hexagonal gallium nitride, F$_{N}$–F$_{i}$ complex, net charge +1 e by r2SCAN => Bader charge of Ga (one atom 2.1 Å from the defect's centre) 1.70 e, Bader charge of Ga (mean over 2 atoms 2.3 Å from the defect's centre) 1.67 e, Bader charge of Ga (one atom 2.5 Å from the defect's centre) 1.67 e, Bader charge of N (one atom 3.0 Å from the defect's centre) -1.58 e, Bader charge of N (mean over 3 atoms 3.1 Å from the defect's centre) -1.60 e, Bader charge of Ga (one atom 3.2 Å from the defect's centre) 1.65 e